a short-circuited TaN(111)/Hf₀.₅Zr₀.₅O₂(001)/TaN(111) capacitor with a polar Pca2_1 film and N-terminated electrodes (8 cation planes thick, ordered alloy, rock-salt TaN strained to fit the film, abrupt single-domain model, polarization counted from cubic fluorite, polarity named as it started, planes counted from the interface that the polarization points away from) was studied in r²SCAN+rVV10 (remark: not checked against measurements; the film didn't stay uniform, so its phase and any polarization are only the starting ones; an electrode reconstructed), where its polar cation–anion off-centring along the film normal in cation layer 2 equals 0.53 angstrom, its polar cation–anion off-centring along the film normal in cation layer 3 equals 0.54 angstrom, its polar cation–anion off-centring along the film normal in cation layer 4 equals 0.55 angstrom, its polar cation–anion off-centring along the film normal in cation layer 5 equals 0.55 angstrom, its polar cation–anion off-centring along the film normal in cation layer 6 equals 0.56 angstrom and its polar cation–anion off-centring along the film normal in cation layer 7 equals 0.56 angstrom.
Within r²SCAN+rVV10, a short-circuited Ru(0001)/Hf₀.₅Zr₀.₅O₂(111)/Ru(0001) capacitor with a polar Pca2_1 film (6 cation planes thick, ordered alloy, hcp Ru strained to fit the film, abrupt single-domain model, polarization counted from cubic fluorite, with La in place of all the outermost cations and 1/2 O removed for each outermost cation at its top interface, polarized away from the top interface, planes counted from the interface that the polarization points away from) (remark: not checked against measurements) is found to have a polar cation–anion off-centring along the film normal in cation layer 2 of 0.15 angstrom, a polar cation–anion off-centring along the film normal in cation layer 3 of 0.16 angstrom, a polar cation–anion off-centring along the film normal in cation layer 4 of 0.16 angstrom, a polar cation–anion off-centring along the film normal in cation layer 5 of 0.16 angstrom and a polar cation–anion off-centring along the film normal in cation layer 6 of 0.20 angstrom.